First-principles data

Q: What does HSE06 hybrid DFT give for Pd on Ga's site in zinc-blende GaP [F-43m] (charge 0, spin 3/2, about Td symmetry, nucleus: P with 1 Pd at 2.36 Å and 3 Ga at 2.36 Å, 2.36 Å from the atom with the most spin, mean of 4 alike) (remark: the ground state is unsure; the isotropic part lacks core polarization)?
A: The isotropic ³¹P hyperfine coupling a is 88.4 MHz and the axial ³¹P hyperfine coupling b (A∥ = a + 2b) is 30.9 MHz.

Task: estimate the binary-encounter-Bethe (BEB) theory on G0W0 levels//ωB97X-D3(BJ) result for gaseous GaH2Br (name: bromodihydridogallium) (remark: not checked against measurements).
Answer: total electron-impact ionization cross section at 100 eV 7.78 Å², total electron-impact ionization cross section at 200 eV 6.10 Å², total electron-impact ionization cross section at 500 eV 3.69 Å² and total electron-impact ionization cross section at 1000 eV 2.31 Å²

Task: estimate the HSE06 ΔSCF on r2SCAN+rVV10 geometries result for an In atom (in C2H6In; bonded to 2 C, and to O of the surface) of the adsorbed product of the step O-H* + InMe3 → O-InMe2* + CH4 on Si0.5Ge0.5(100) slab with one Si-bound OH and one Ge-bound H per dimer, alternating between the two sides of the row (surface concentration Γ = 0.82 nm⁻²) (remark: its lab check passed, but had no case like this; one random arrangement of the alloy; its calibration, in a metal, may not carry over; the product may have lower forms).
Answer: core-level In 3d5/2 binding energy (from the vacuum level of the adsorbate-free surface, calibrated to one measured line) 449.58 eV

Task: estimate the DFT (PBEsol) result for the band of the O-H stretch of weakly hydrogen-bonded OH bonded to Al (one mode per cell) at the reacting site after the step O-H* + SiMe3(NMe2) → O-SiMe3* + HNMe2 on (10-10) surface of AlN with one OH group bonded to each outermost aluminum and one hydrogen atom to each outermost nitrogen (supercell cross-section 0.9 nm²) (remark: the product may have lower forms).
Answer: harmonic wavenumber 3663 cm-1

Task: estimate the HSE06 hybrid DFT result for cadmium on the magnesium site in MgO (magnesium monoxide) (charge +1, spin 1/2, about D2h symmetry, nucleus: Mg with 6 O at 2.05 to 2.12 Å, 2.12 Å from the atom with the most spin, mean of 2 alike) (remark: the isotropic part lacks core polarization).
Answer: isotropic ²⁵Mg hyperfine coupling a 0.91 MHz and axial ²⁵Mg hyperfine coupling b (A∥ = a + 2b) -0.40 MHz

Q: What does LAK ΔSCF on r2SCAN geometries give for a Ga atom (with a share of the trapped electrons; neighbours O at 1.83, 1.99 and 1.99 Å; nearest metal Zn at 2.52 Å; 3.05 Å from the defect) at interstitial H (charge -1; as a hydroxyl; nearest metals Zn at 2.3 Å, Zn at 2.5 Å, Zn at 2.6 Å, Zn at 2.6 Å and Ga at 2.8 Å) in amorphous Ga-Zn oxide (Ga:Zn = 1:1) (remark: not checked against measurements; a learned potential made the glass; metals trap two of the electrons; without the cell's charged background, about 0.2 eV higher per unit of positive charge)?
A: The core-level Ga 2p binding-energy shift (relative to its element's mean in the defect-free film) is -0.60 eV.

Q: What does r2SCAN+rVV10 give for Pca2₁ ZrO2 with 6.25% Er on cation sites, compensated by vacancies on 1.56% of O sites (uniform switching with polar-spacer interchange, (001) film, ε_biax = -2%, one quasirandom Zr30Er2O63 cell) (remark: this method missed its lab check; real films switch at far lower fields)?
A: The intrinsic coercive field from the path's steepest slope (forward) is 8.3 MV/cm and the intrinsic coercive field from the path's steepest slope (backward) is 6.2 MV/cm.

Q: What does r2SCAN meta-GGA give for Al3Sc(111)/SiO2(0001) coincidence interface (α-quartz, O-terminated), Ti on Sc site (1 solute per 0.87 nm², 3:4 surface unit cell match, twist angle 30°, SiO2 strain 1.7% and 1.7%) (remark: not checked against measurements; an idealized interface, with no sites tried inside the SiO2; the partner has distorted; a lower structure may exist)?
A: The segregation energy from a substitutional site in bulk Al3Sc (negative if bound) (most stable site) is -0.20 eV.

Task: estimate the rev-vdW-DF2//r2SCAN+rVV10 result for the reaction O-AlMe(OiPr)* + N2O → O-Al(OMe)(OiPr)* + N2 (oxidant's insertion; following O-H* + AlMe2(OiPr) → O-AlMe(OiPr)* + CH4; the grafted Al is bonded to one O and one OH of the surface) on hydroxylated α-Al2O3(0001) surface bearing 15.3 bridging OH per nm² (slab area 1.37 nm² per cell) (remark: not checked against measurements).
Answer: adsorption energy before reaction (negative if bound) -0.34 eV, reaction energy (from the separated reactants to the separated products) -3.05 eV, reaction energy (from the separated reactants to the adsorbed products, before desorption) -3.23 eV and desorption energy of the gaseous product 0.19 eV

Q: What does RPBE give for V_O near the interface of SiO2 on Si0.75Ge0.25(001), Si0.75Ge0.25 lattice-matched in plane to Si (0.9 Å into the Si0.75Ge0.25 from interface 1, total charge 0, reaction: Si-Si + HCl → Si-Cl + H-Si) (remark: one path at one site in one model; an end point may not be fully relaxed; not checked against measurements)?
A: The reaction energy (final less initial state) is -0.85 eV.

Q: What does r2SCAN meta-GGA give for a zirconium self-interstitial in monoclinic zirconium(IV) oxide [No. 14] (M_tot = 0 μ_B at q = 0, M_tot = 1 μ_B at q = -1, metastable state at q = 0) (remark: this method missed its lab check)?
A: The transition level above valence band (0/-1) is 4.13 eV and the transition level below conduction band (0/-1) is 0.02 eV.

Task: estimate the HSE06-D3(BJ)//r2SCAN+rVV10 result for the reaction PH2* + H* → PH* + H2(g) (elimination from an adsorbed fragment; the group's H leaves with the other site's H) at two bonded surface atoms (Ge-PH2 and Ge-H) on otherwise H-covered Ge(110) (1.36 nm² cell) (remark: not checked against measurements; the path's product lies well above the lowest).
Answer: reverse barrier (from the adsorbed products) 0.08 eV

Q: What does HSE06 on r2SCAN geometries give for an O atom (bonded to 3 Ga; 1.78 Å from the defect) at an O vacancy (charge +2; the missing O was bonded to 3 Ga; nearest metals Ga at 1.9 Å, Ga at 2.1 Å, Ga at 2.4 Å, Ga at 3.3 Å and Ga at 3.3 Å) in amorphous phase of In-Ga-Zn-O with 1:3:2 cation stoichiometry (remark: such values missed their lab check; a learned potential made the glass; includes a lasting rearrangement of the glass)?
A: The quadrupole coupling C_Q of ¹⁷O is 6.17 MHz.

Q: What does r2SCAN meta-GGA give for interstitial Ni at the Ga core of the Lomer edge dislocation in GaAs [F-43m] (Burgers vector 1/2⟨110⟩, line along ⟨110⟩, glide plane (001), core structure: 5/7 ring, one defect per 16.0 Å of line) (remark: the crystal between the cell's cores is strongly sheared)?
A: The distance from Ni to its nearest atom (in the bulk, charge 0) is 2.39 Å, the Löwdin charge of Ni (in the bulk, charge 0) is 0.48 e and the relaxation volume (in the bulk, charge 0) is 7.4 Å³.

Q: What does ωB97M-V/SMD//B3LYP-D4 give for the aqueous cleavage of the Si-O bond of SiF3-OSiH3 (a cluster model of SiO2) by OH⁻ (no further explicit waters, etchant at 1 mol/L, associative path) (remark: this method missed its lab check; no saddle was found, so a constrained structure stands in for it; with so few waters the separated reactants lie too high, so the etchant seems too reactive)?
A: The electronic energy of the first transition state relative to the separated reactants (Si-O forms) is -13.3 kJ/mol.

Task: estimate the HSE06 on r2SCAN geometries result for an In atom (bonded to 5 O; 3.59 Å from the defect) at an O vacancy with one H 2.6 Å away (charge -1; as H on metal; the missing O was bonded to 3 In and 1 Zn; the metals nearest to the vacant site are In at 1.8 Å, Zn at 2.3 Å, In at 2.3 Å, In at 2.6 Å and Zn at 2.8 Å) in amorphous phase of In-Ga-Zn-O with 2:1:3 cation stoichiometry (remark: such values missed their lab check, which had only other elements; a learned potential made the glass; it may ionize in a larger cell; metals trap two of the electrons, and in HSE06 such forms are almost never as stable as charge +1).
Answer: quadrupole coupling C_Q of ¹¹⁵In 236 MHz